Computed values

At the LDA level, Fe4Ni3 (R3m) shows a magnetic moment per atom of 1.71 Bohr magnetons per atom.